Calculated properties

formula; symmetry; method; result
monoclinic Al8TaNbTi2; Cm, No. 8; DFT-PBEsol; "mean separation ⟨d⟩ between titanium and its 12 closest neighbors 2.823 Å; mean separation ⟨d⟩ between niobium and its 12 closest neighbors 2.826 Å"
orthorhombic NbTi2ZrB8; Cmmm, No. 65; DFT-r2SCAN; mean separation ⟨d⟩ between titanium and its 12 closest neighbors 2.427 Å